[DFT (r2SCAN)] AgMnSe2 (space group P-3m1), (11-20) surface, 7.5 Å film: density of states within about 0.2 eV of the Fermi level = 0.511 states/eV per atom, spin polarisation near the Fermi level = 99.86 %, largest spin moment on one atom = 4.165 μB